La$_{2}$Pd$_{5}$P$_{2}$ [P4/mmm, #123] by r2SCAN meta-GGA -> resistivity times mean free path along worst axis 43.1 ×10⁻¹⁶ Ω m²
Sc$_{3}$Pd$_{4}$P$_{4}$ [Immm, #71] by r2SCAN meta-GGA -> resistivity times mean free path along worst axis 88.3 ×10⁻¹⁶ Ω m²
BaCuAl [Pnma, #62] by r2SCAN meta-GGA -> resistivity times mean free path along worst axis 63.0 ×10⁻¹⁶ Ω m²
Y$_{2}$Ni$_{2}$Ga [C2/c, #15] by r2SCAN meta-GGA -> resistivity times mean free path along worst axis 21.0 ×10⁻¹⁶ Ω m²
BaPdAuBi$_{2}$ [P2$_{1}$/m, #11] by r²SCAN+rVV10 -> resistivity times mean free path along worst axis 35.9 ×10⁻¹⁶ Ω m²
SmMn2Ge2 [I4/mmm] by r2SCAN meta-GGA -> resistivity times mean free path along worst axis 39.9 ×10⁻¹⁶ Ω m²
Mg$_{5}$Ni$_{6}$Ge [Immm, #71] by r2SCAN meta-GGA -> resistivity times mean free path along worst axis 11.5 ×10⁻¹⁶ Ω m²
La$_{3}$CuGe$_{3}$ [Imm2, #44] by r2SCAN meta-GGA -> resistivity times mean free path along worst axis 320 ×10⁻¹⁶ Ω m²
Pd$_{8}$Sb$_{2}$P [C2/m, #12] by r2SCAN meta-GGA -> resistivity times mean free path along worst axis 30.0 ×10⁻¹⁶ Ω m²
La2Ni2Ge3 [Cmcm] by r2SCAN meta-GGA -> resistivity times mean free path along worst axis 55.4 ×10⁻¹⁶ Ω m²
Zr$_{2}$Cu$_{2}$Al [Cmmm, #65] by r2SCAN meta-GGA -> resistivity times mean free path along worst axis 16.1 ×10⁻¹⁶ Ω m²
NbVCu$_{2}$Ge$_{4}$ [P4mm, #99] by r2SCAN meta-GGA -> resistivity times mean free path along worst axis 80.8 ×10⁻¹⁶ Ω m²